DFT results

H-precovered Mo(110) (5.3 H per nm²) with adsorbed MoO₂Cl₂, surface cell area 1.12 nm²
functional: rev-vdW-DF2
remark: this method missed its lab check on clean surfaces; it may split as it lands
adsorption energy, with more negative values meaning stronger binding: -4.89 eV
ΔE_ads relative to the clean surface (positive = weaker adsorption): 0.10 eV